{"compound": "Si vacancy (V_Si) near the interface of SiO2 with the polar basal faces of 4H-SiC", "system": "0.7 Å into the 4H-SiC from its (0001) silicon-face interface with SiO2 (interface 1)", "method": "r²SCAN", "remark": "one site in one model; shallow levels aren't counted; the defect moves or rebonds away from this site; includes a wider rearrangement of the stack", "stable charge with the Fermi level at the VBM of 4H-SiC [e]": 2, "stable charge with the Fermi level at the CBM of 4H-SiC [e]": -3}